{"compound": "c-Si", "system": "C_i–O_i, charge +1, Cs symmetry, local vibrational mode: the 2nd highest of 4", "method": "RPBE at r²SCAN's lattice", "harmonic frequency calculated in the 64-atom host supercell with one k-point [cm-1]": 779}
{"compound": "pristine Ru(0001)", "system": "isopropoxodimethylaluminium adsorbed on a full inhibitor layer of aniline (bound by aniline → C6H6N* + ½ H2; 1.9 per nm²), less one molecule per cell,, A = 1.57 nm² per cell", "method": "r²SCAN+rVV10", "remark": "not checked against measurements", "adsorption energy of the intact molecule, negative when bound [eV]": -2.49}
{"compound": "neutral P atom interacting with a neutral W atom in vacuum", "system": "lowest electronic state found, relative to the separated-atom limit", "method": "scalar-relativistic PBE0", "remark": "not checked against measurements; lacks spin-orbit coupling, which matters here", "E_int at R = 0.9 Å [eV]": 192.9, "E_int at R = 1 Å [eV]": 121.0, "E_int at R = 1.1 Å [eV]": 76.65, "E_int at R = 1.2 Å [eV]": 48.92, "E_int at R = 1.3 Å [eV]": 30.52, "E_int at R = 1.4 Å [eV]": 18.33}
{"compound": "amorphous InGaZnO4 (cooled at 3 K/ps)", "system": "O atom (bonded to 2 Ga and 1 Zn; 2.30 Å from the defect) at an O vacancy holding one H (charge +1; as H on metal; the missing O was bonded to 2 Ga and 1 Zn; nearest metals Ga at 1.7 Å, Zn at 1.8 Å, Ga at 2.1 Å, Zn at 3.6 Å and In at 3.6 Å)", "method": "LAK on r²SCAN geometries", "remark": "such values missed their lab check; a learned potential made the glass; includes a lasting rearrangement of the glass; the sign means little, as η is near 1", "¹⁷O quadrupole coupling C_Q (eQV_zz/h) [MHz]": 5.84}
{"compound": "AlN(10-10) fully covered with Al–NH2 and N–H groups (one adsorbate per top-layer Al or N)", "system": "band of the scissor of CH2 bonded to C and N (mixed with the antisymmetric deformation of CH3 bonded to C; antisymmetric deformation of CH3 bonded to N; 3 modes per cell) at the reacting site after the step N-H* + Hf(NEtMe)4 → N-Hf(NEtMe)3* + HNEtMe, in-plane cell area of 0.9 nm²", "method": "rev-vdW-DF2", "remark": "not checked against measurements; the product may have lower forms", "out-of-plane IR intensity per cell [km/mol]": 0.6}
{"compound": "O dangling bond (backed by one Si) with added H near the interface of SiO2 on Si(001) (model 4)", "system": "3.1 Å from interface 2 on the amorphous SiO2 side", "method": "r2SCAN", "remark": "one site in one model; a lower structure may be missing; the same calculation in HSE06 missed its lab check", "hydrogen binding energy referenced to the free atom for a Fermi level at the silicon valence band edge (positive when bound) [eV]": 4.30, "E_b vs. free H atom (E_F at Si midgap, positive if bound) [eV]": 3.92, "energy gained on binding a free hydrogen atom when the Fermi level lies at the conduction band minimum of silicon [eV]": 3.55}
{"compound": "copper incorporated on aluminum sites at the Σ9 symmetric tilt GB (plane (221), rotation axis [1-10]) in CsCl-type NiAl", "system": "1.35 solute atoms/nm²", "method": "r2SCAN", "remark": "a lower structure may exist", "minimum Cu–Ni separation [Å]": 2.42, "minimum Cu–Al separation [Å]": 2.48, "Cu solute Bader net charge [e]": -0.34, "Δδ_n (normal expansion, relative to clean GB) [Å]": -0.04}
{"compound": "the gas-phase dissociative electron attachment e⁻ + TiCl(NMe2) → TiCl⁻ + NMe2", "method": "r²SCAN-D4//ωB97X-D3(BJ)", "remark": "not checked against measurements", "0 K thermochemical threshold energy [eV]": 2.62}
{"compound": "monoclinic Ga2O3", "system": "V_Ga, Ga site type: 4 × O at mean 1.84 Å, spin polarization 1 μB at q = -2 and 0 μB at q = -3, metastable minimum used for q = -2", "method": "HSE06", "remark": "one charge is never the lowest (negative U)", "(−2/−3) charge transition level above the VBM [eV]": 1.83, "(−2/−3) charge transition level below the CBM [eV]": 2.37}
{"compound": "Pd(OH)⁺ formation from gas-phase PdO(OH) (e⁻ + PdO(OH) → Pd(OH)⁺ + O + 2e⁻)", "method": "r²SCAN-D4//ωB97X-D3(BJ)", "remark": "not checked against measurements", "0 K thermochemical threshold energy [eV]": 12.24}
{"compound": "quartz (SiO2)", "space_group": "P3221", "system": "Tc_Si, charge +2, spin 1/2, about C2 symmetry, nucleus: Si with 4 O at 1.58 to 1.73 Å, 3.26 Å from the atom with the most spin, mean of 2 alike", "method": "r²SCAN on HSE06 geometries", "integrated spin magnetization in the atom's Voronoi volume [electrons]": 0.005}
{"compound": "Hf0.5Zr0.5O2:Al,Ta (12.5 and 12.5 cat%, respectively) in the monoclinic P21/c phase", "system": "fully relaxed, single Hf12Zr12Al4Ta4O64 SQS", "method": "HSE06", "average low-frequency dielectric constant at constant strain": 19.2, "minimum principal value of the static relative permittivity tensor at fixed strain": 16.4, "intermediate principal static dielectric constant (strain-clamped)": 19.7, "ε_max^S (static, largest principal value)": 21.5}
{"compound": "first intermediate (IM1) in the aqueous reaction of the HF2⁻ ion with Si(NH2)2F-NHSiH3 (silicon nitride cluster model, Si-N cleavage)", "system": "no further explicit waters, etchant at 1 mol/L, associative path; at this point: adduct", "method": "ωB97M-V/SMD//B3LYP-D4", "Wiberg bond order between the central Si and the leaving N": 0.59, "partial charge on the central Si from IAO population analysis [e]": 1.83, "q_IAO(leaving N) [e]": -1.11}
{"compound": "clean p(2×2)-reconstructed Ge(100) surface with asymmetric dimers compared with amorphous SiO2 bearing 4.1 OH groups per nm²", "system": "initial uptake of SiCl4 with no inhibitor, precursor pressure at the surface 10 Pa", "method": "transition-state theory on HSE06-D3(BJ)//r²SCAN+rVV10 (no better than guessing on published processes)", "remark": "r2SCAN+rVV10 missed its lab check on sticking probabilities; first steps on ideal surfaces, not a film's selectivity; one patch of a glass that a learned potential made; the limits are for a further step that takes 1 s or no time; the reference surface relaxed to a lower form; the slab has a lower form; this approach missed its lab check on selectivity; uptake on bare Ge may be too low", "lower limit of log₁₀[r_uptake(bare Ge)/r_uptake(SiO2)] at 500 °C": 4.5, "lower limit of log₁₀[r_uptake(bare Ge)/r_uptake(SiO2)] at 600 °C": 2.8, "high end of the range of log10(rate of uptake on adsorbate-free Ge / rate on SiO2) at 500 °C": 5.7, "high end of the range of log10(rate of uptake on adsorbate-free Ge / rate on SiO2) at 600 °C": 5.3}
{"compound": "gaseous SeCl⁺", "system": "triplet, cation of: selenium monochloride", "method": "ωB97X-D3(BJ)", "interatomic distance d(Se-Cl) [Å]": 2.017}
{"compound": "clean (100)-oriented TiN surface", "system": "reaction WCl5 → WCl4* + Cl* at a full inhibitor layer of acetylacetone (enol) (bound by Hacac → C5H7O2* + ½ H2; 3.4 per nm²), A = 1.78 nm² per cell", "method": "r²SCAN+rVV10", "remark": "not checked against measurements", "ΔE_TS (vs. separated reactants) [eV]": -0.22, "transition-state destabilization by the inhibitor (positive if raised), inhibited minus uninhibited surface at their respective best sites [eV]": 4.67, "ΔE_rxn (separated reactants → adsorbed products) [eV]": -0.99}
{"compound": "Ni at the Σ5 (210)[001] symmetric tilt grain boundary in fcc Ag", "system": "most stable site, one solute atom per 0.75 nm²", "method": "r2SCAN", "smallest Ni-Ag spacing around the Ni solute [Å]": 2.57, "Bader partial charge of the Ni impurity atom [e]": 0.01, "on-site moment of the Ni solute by Hirshfeld population analysis [Bohr magnetons]": 0.00, "Voronoi cell volume of the Ni solute [Å3]": 14.6}
{"compound": "wurtzite Ga0.75Sc0.25N alloyed with Gd at 2.08% of the cation sites", "system": "fully relaxed, single Ga35Sc12GdN48 SQS", "method": "r²SCAN+rVV10", "remark": "this method missed its lab check", "ε_∞,⊥": 5.74, "optical dielectric constant along the c-axis": 5.88}
{"compound": "the transition state of the gas-phase ligand exchange Zn(C2H5)2 + Si2H6 → ZnH(C2H5) + CH3CH2SiH2SiH3", "system": "singlet path", "method": "ωB97X-D3(BJ)", "r_Si–C (forming bond) [Å]": 2.29, "Mayer bond order between the bond-forming Si and C atoms": 0.53}
{"compound": "Cl atom elimination from ScCl2(NCO) upon gas-phase electron capture to leave the ScCl(NCO)⁻ anion", "method": "CCSD(T)//ωB97X-D3(BJ)", "remark": "not checked against measurements; spin-contaminated", "0 K thermochemical threshold energy [eV]": 3.63}
{"compound": "Si3N4/Si(001) interface", "system": "N atom (bonded to 4 Si at 1.78 to 1.98 Å; 3.0 Å from the defect's centre; 1.8 Å into the amorphous Si3N4 from the interface) at an N vacancy (charge 0; spin moment 1 μB; 3.3 Å into the amorphous Si3N4 from the interface) in a stack", "method": "PBEsol ΔSCF on HSE06 geometries", "remark": "atoms' shifts narrowly missed their lab check; one small model of the interface; the mean of any spin-split line", "nitrogen 1s binding energy minus its average over the interior of the amorphous Si3N4 lacking the defect [eV]": 1.10}
{"compound": "formation of [SnF6]²⁻ from [SnF5(H2O)]⁻ and F⁻ with loss of H2O in aqueous solution", "method": "ωB97M-V/SMD//B3LYP-D4 with 12 explicit outer waters plus a DLPNO-CCSD(T) correction found without them", "remark": "the same calculation in ωB97M-V/SMD missed its lab check; the method's mean absolute error on like measurements is 2.3 log units", "log₁₀ K_bind (25 °C)": 2.0}
{"compound": "amorphous MoO3 with 4.1 OH per nm² (a model of molybdenum's native oxide)", "system": "MoCl5 adsorbed on a full inhibitor layer of ethanol (bound by EtOH + OH* → C2H5O* + H2O; 3.4 per nm²), less one molecule per cell,, 1.46 nm² cell", "method": "transition-state theory on HSE06-D3(BJ)//r²SCAN+rVV10", "remark": "not checked against measurements; one patch of a glass that a learned potential made; with estimated vibrations", "Arrhenius activation energy of molecular desorption at 400 °C [eV]": 1.25, "log10 of the molecular desorption rate constant in s⁻¹ at 250 °C": 6.4, "log10 of the molecular desorption rate constant in s⁻¹ at 400 °C": 9.1, "log10 of the molecular desorption rate constant in s⁻¹ at 550 °C": 10.8}
{"compound": "a-In-Zn-O (cation ratio In:Zn = 1:1)", "system": "O atom (neighbours Zn at 2.01 Å (which has 4 O), Zn at 2.03 Å (4 O), Zn at 2.09 Å (4 O), In at 2.24 Å (5 O); 2.35 Å from the defect) at interstitial H (charge 0; as H on metal; nearest metals Zn at 1.8 Å, Zn at 1.8 Å, Zn at 2.9 Å, Zn at 3.1 Å and In at 3.6 Å)", "method": "HSE06 on r²SCAN geometries", "remark": "a learned potential made the glass; this form is never the stable one in HSE06", "isotropic ¹⁷O hyperfine constant a_iso [MHz]": -50.0, "principal ¹⁷O hyperfine coupling constant of smallest magnitude [MHz]": -12.0, "principal value of A(¹⁷O) with the second-largest magnitude [MHz]": -12.0, "principal value of A(¹⁷O) with the largest magnitude [MHz]": -126}
{"compound": "reconstructed clean β-Si3N4(0001) surface after replacement of 2.7 N atoms per nm² with 3 F each", "system": "removal of one surface atom as SiF4(g), surface area of 1.50 nm² per cell", "method": "rev-vdW-DF2//r²SCAN+rVV10", "remark": "not checked against measurements; a rebuilt layer, which a real surface needn't reach; an upper bound; this coverage is unstable against its neighbours, or a lower structure was missed", "E_rem, lowest value among the sites found, any ligands sourced from the surface [eV]": 5.13}
{"compound": "hydroxylated α-Al2O3(0001), with 15.3 bridging OH per nm²", "system": "band of the O-H stretch of hydrogen-bonded OH bonded to two Al (the 2nd highest in wavenumber of 4 such; 3 modes per cell) at the reacting site before the step O-H* + O-MoF5* → (O)2MoF4* + HF (earlier: MoF6 binds at O-H and loses F as HF), 1.4 nm² cell", "method": "r²SCAN+rVV10", "mean bond distance of the stretching bonds [Å]": 0.962, "bond-parallel Cartesian force constant k_∥ between the two bonded atoms [eV/Å²]": 48.6, "HB length (H...F) [Å]": 1.92}
{"compound": "chain-C6 adsorbed on Al/Rh-terminated RhAl(110)", "system": "chain-C6: a chain of bare carbon atoms", "method": "RPBE//rev-vdW-DF2", "remark": "the same calculation in rev-vdW-DF2 missed its lab check", "formation energy with CH4(g) and H2(g) as reference states [eV]": 13.13}
{"compound": "gas-phase dissociation BH3(SMe2) → BH2(SMe2) + H", "method": "B2GP-PLYP-D3(BJ)//ωB97X-D3(BJ)", "remark": "not checked against measurements", "D_0 [eV]": 3.94}
{"compound": "a free-standing (10-10) film of 7 cation layers cut from wurtzite (P63mc) GaN", "system": "bare", "method": "one-shot HSE06 on r²SCAN+rVV10 orbitals and geometries", "remark": "this method missed its lab check; the k-mesh can miss a band edge", "ionization energy (IE) from the bulk VBM to the mean vacuum level of the two faces [eV]": 6.59}
{"compound": "TiCl3⁺ + OH⁻ channel in the electron-impact ion-pair dissociation of gas-phase TiCl3(OH)", "method": "PBE0-D3(BJ)//ωB97X-D3(BJ)", "remark": "not checked against measurements", "0 K thermochemical threshold energy [eV]": 11.65}
{"compound": "added Na atom in a-Al3O3N", "system": "Fermi energy at midgap", "method": "DD-PBE0 on r²SCAN geometries", "remark": "not checked against measurements; a learned potential made the glass", "lowest-energy charge state [e]": 1}
{"compound": "the reaction Nb(CO)2* → Nb(CO)* + CO* on Si-terminated NbSi2(10-12)", "method": "rev-vdW-DF2", "remark": "this method missed its lab check; the barrier may be too low, as DFT didn't follow the whole path", "E_a from the adsorbed reactant [eV]": 0.61}